RbCeOSe [Pmm2] | PBEsol | unit-cell edge length a: 3.953 Å | length of lattice vector b: 5.418 Å | unit-cell edge length c: 5.691 Å | density: 4.366 g cm⁻³ | mean nearest-neighbour distance: 2.545 Å | min. O–1NN distance: 2.185 Å
TiCrO3 [R32] | PBE | unit-cell edge length a: 4.991 Å | unit-cell edge length c: 14.11 Å | density: 4.840 g cm⁻³ | mean nearest-neighbour distance: 1.991 Å | min. Cr–1NN distance: 1.980 Å | d_max from Cr to its first coordination shell: 2.039 Å
SrIrCd4 [Pmma], (001)-plane biaxial strain: +1.5% | PBEsol | unit-cell edge length a: 8.661 Å | length of lattice vector b: 4.386 Å | unit-cell edge length c: 7.370 Å | density: 8.654 g cm⁻³ | mean nearest-neighbour distance: 2.786 Å | min. Cd–1NN distance: 2.644 Å
SrMn3Pt4O12 [Im-3] | PBE+U | unit-cell edge length a: 7.761 Å